Simulation summary

[HSE06] GaAl2PSb2 (space group Cm, monoclinic), neutral Sb antisite on the P site, 30-atom supercell, referenced to the pure elements (remark: doubtful: it includes the strain energy of another functional's geometry): defect formation enthalpy ΔHf = 0.66 eV
[TPSS] ordered CdS0.25Se0.75 (space group Pm, monoclinic), neutral Se vacancy (site 6 of 6), 32-atom supercell, referenced to the pure elements (remark: doubtful: it includes the strain energy of another functional's geometry): defect formation enthalpy ΔHf = 2.63 eV